Simulation summary

* CsCeCdSe3 (Cmcm): B3LYP enthalpy of formation -1.7 eV atom⁻¹